Simulation summary

4H-SiC [P63mc], Be on Si's site next to interstitial H, 4H polytype, charge 0, spin 1/2, on the quasi-cubic site of Si, about C1 symmetry, nucleus: H with 1 C at 1.08 Å, part of the defect, 2.45 Å from the atom with the most spin by PBEsol on HSE06 geometries → ¹H Fermi contact coupling -0.35 MHz, T(¹H) (A∥ = A$_{iso}$ + 2T) 1.37 MHz, Voronoi atomic spin population ρ 0.004 electrons
Ge-I, H$_{\mathrm{i}}$-C$_{\mathrm{Ge}}$ associate, at the measured lattice, charge 0, spin 1/2, about C3v symmetry, nucleus: H with 1 C at 1.11 Å, part of the defect, 2.17 Å from the atom with the most spin by PBEsol on HSE06 geometries → ¹H Fermi contact coupling -8.50 MHz, T(¹H) (A∥ = A$_{iso}$ + 2T) 13.4 MHz, Voronoi atomic spin population ρ 0.109 electrons
bixbyite Y$_{2}$O$_{3}$, H$_{\mathrm{i}}$-Ge$_{\mathrm{Y}}$ associate, charge +1, spin 1/2, on the Y site with 6 O at a mean 2.28 Å, about C1 symmetry, nucleus: H with 1 O at 0.98 Å and 2 Y at 2.58 to 2.73 Å, part of the defect, 2.11 Å from the atom with the most spin by DD-PBE0 on HSE06 geometries (remark: this charge is never the stable one) → ¹H Fermi contact coupling -22.7 MHz, T(¹H) (A∥ = A$_{iso}$ + 2T) 24.4 MHz, Voronoi atomic spin population ρ 0.161 electrons
HfZrO4 [Pc], La on Zr's site next to interstitial H, polar orthorhombic phase, Hf and Zr in alternate (001) planes, charge +1, spin 1/2, about C1 symmetry, nucleus: H with 1 O at 0.97 Å, 1 Hf at 2.40 Å, 1 Zr at 2.48 Å and 1 La at 2.92 Å, part of the defect, 5.01 Å from the atom with the most spin by r²SCAN on HSE06 geometries (remark: a lower, rearranged state exists) → ¹H Fermi contact coupling 0.01 MHz, T(¹H) (A∥ = A$_{iso}$ + 2T) 0.49 MHz, Voronoi atomic spin population ρ 0.000 electrons
monoclinic HfO$_{2}$, H$_{\mathrm{i}}$-Ta$_{\mathrm{Hf}}$ associate, charge +1, spin 1/2, about C1 symmetry, nucleus: H with 1 O at 0.98 Å and 1 Ta at 2.35 Å, part of the defect, 2.35 Å from the atom with the most spin by DD-PBE0 on HSE06 geometries (remark: this charge is never the stable one) → ¹H Fermi contact coupling 20.3 MHz, T(¹H) (A∥ = A$_{iso}$ + 2T) 4.82 MHz, Voronoi atomic spin population ρ 0.021 electrons